Simulation summary

| compound | symmetry | case | method | remark | result |
|---|---|---|---|---|---|
| alpha-quartz SiO2 | P3221 | vanadium (V, which isn't a vacancy) on Si's site, charge 0, spin 1/2, about C2 symmetry, nucleus: O with 1 Si at 1.62 Å and 1 V at 1.76 Å, 1.76 Å from the atom with the most spin, mean of 2 alike | HSE06 | - | ¹⁷O A_iso 2.53 MHz; A_dip(¹⁷O) (A∥ = A_iso + 2A_dip) -5.63 MHz; ¹⁷O quadrupolar coupling constant CQ -3.36 MHz; asymmetry parameter of the electric-field-gradient (EFG) tensor 0.26; atomic spin population (Voronoi partitioning) 0.012 electrons; integrated p spin density inside the atomic PAW sphere -0.001 electrons |
| monoclinic HfO2 | P21/c | Al on Hf's site next to N on O's site, charge +1, spin 1/2, on the O site with 3 Hf at a mean 2.08 Å, about C1 symmetry, nucleus: O with 3 Hf at 2.06 to 2.11 Å, 2.62 Å from the atom with the most spin | PBEsol on HSE06 geometries | this charge is never the stable one | ¹⁷O A_iso -5.93 MHz; A_dip(¹⁷O) (A∥ = A_iso + 2A_dip) -3.30 MHz; ¹⁷O quadrupolar coupling constant CQ 0.88 MHz; atomic spin population (Voronoi partitioning) 0.021 electrons |